First-principles data

| Compound | Case | Functional | Remark | Molecular adsorption energy (negative if bound) [eV] |
|---|---|---|---|---|
| clean TiN(100) surface | Mo(CO)6 adsorbed on a full inhibitor layer of butanal (bound by butanal → C4H7O* + ½ H2; 5.6 per nm²), less one molecule per cell,, 1.78 nm² cell | rev-vdW-DF2//r2SCAN+rVV10 | not checked against measurements | -0.34 |
| hydroxyl-covered wurtzite ZnO(0001) (bridging OH coverage 5.6 nm⁻²) | MoOCl4 adsorbed, 1.08 nm² cell | ωB97M-V//r2SCAN+rVV10 | not checked against measurements; a lower, reacted state exists; includes a rearrangement of the surface; the polar slab has an unscreened field | -3.49 |
| Cu (111), bare | (benzene)(1,3-cyclohexadiene)ruthenium adsorbed on a full inhibitor layer of aniline (bound by aniline → C6H6N* + ½ H2; 5.4 per nm²), less one molecule per cell,, 1.48 nm² cell | optB88-vdW//r2SCAN+rVV10 | not checked against measurements | -0.84 |
| amorphous SiO2 with 4.1 OH per nm² | MoO2Cl2 adsorbed on a full inhibitor layer of phenylphosphonic acid (bound by PhPO3H2 + OH* → PC6H6O3* + H2O; 3.4 per nm²), less one molecule per cell,, 1.45 nm² cell | ωB97M-V//r2SCAN+rVV10 | not checked against measurements; one patch of a glass that a learned potential made; the slab has a lower form | -1.48 |
| amorphous HfO₂ surface with an OH density of 6.7 nm⁻² | HfCl4 adsorbed on a full inhibitor layer of p-toluidine (bound by toluidine + OH* → C7H8N* + H2O; 4.2 per nm²), 1.19 nm² cell | rev-vdW-DF2//r2SCAN+rVV10 | not checked against measurements; one patch of a glass that a learned potential made | -0.35 |
| amorphous Al₂O₃ surface with an OH density of 7.2 nm⁻² | MoCl5 adsorbed on a full inhibitor layer of phenylphosphonic acid (bound by PhPO3H2 + OH* → PC6H6O3* + H2O; 3.6 per nm²), 1.11 nm² cell | optB88-vdW//r2SCAN+rVV10 | not checked against measurements; includes a rearrangement of the surface; one patch of a glass that a learned potential made; the slab has a lower form | -1.04 |
| Cu2O(100) with 5.6 bridging OH per nm² (a model of copper's native oxide), carrying the product of O-H* + Mo(NMe2)4 → O-Mo(NMe2)3* + HNMe2 | H2 adsorbed, 1.43 nm² cell | rev-vdW-DF2//r2SCAN+rVV10 | not checked against measurements | -0.02 |
| wurtzite-structure (B4) CoO(0001) with 5.7 bridging OH per nm², standing in for the native oxide of cobalt | MoO2Cl2 adsorbed on a full inhibitor layer of butanethiol (bound by BuSH + OH* → C4H9S* + H2O; 5.7 per nm²), 1.40 nm² cell | rev-vdW-DF2//r2SCAN+rVV10 | not checked against measurements; this method nearly closes the oxide's gap | -0.31 |